Simulation summary

OH-terminated α-cristobalite SiO₂(101) with 4.9 single Si-OH groups per nm², band of the rock of CH2 bonded to two C (mixed with the Si-O stretch of OH bonded to Ir and Si; bend of CH bonded to two C and Ir; the 2nd highest in wavenumber of 5 such; one mode per cell) at the reacting site after the step O-H* + Ir(EtCp)(cod) → O-Ir(cod)* + EtCpH (cod = 1,5-cyclooctadiene), 1.6 nm² cell / r2SCAN+rVV10 (remark: the product may have lower forms) / participation of the named motion in the band 37 %